Computed values

freestanding (110)-oriented tetragonal ZrO$_{2}$ (P42/nmc) thin film with a thickness of 6 cation layers, indexed on a 3.6 × 3.6 × 5.2 Å cell, with 2 H2O taken up on each face per 26 Å² cell
functional: LDA on r²SCAN+rVV10 geometries
remark: not checked against measurements; sensitive to the arrangement of H
magnitude of the difference between its faces' vacuum levels: 0.01 eV

vacuum-separated HfO$_{2}$ (111) slab containing 5 cation layers and constructed from the monoclinic structure (space group P21/c), with 3 HCl taken up on each face per 49 Å² cell
functional: r²SCAN+rVV10
remark: not checked against measurements; sensitive to the arrangement of H
magnitude of the difference between its faces' vacuum levels: 0.05 eV
change in ionisation energy from the bare film (from the bulk band edge, mean of both faces): 0.90 eV

freestanding (101)-oriented tetragonal Hf$_{0.5}$Zr$_{0.5}$O$_{2}$ (P42/nmc) thin film with a thickness of 5 cation layers, indexed on a 3.6 × 3.6 × 5.2 Å cell, Hf and Zr in alternate planes, with 1 H2O taken up on each face per 45 Å² cell
functional: PBEsol on r²SCAN+rVV10 geometries
remark: not checked against measurements; sensitive to the arrangement of H
magnitude of the difference between its faces' vacuum levels: 0.04 eV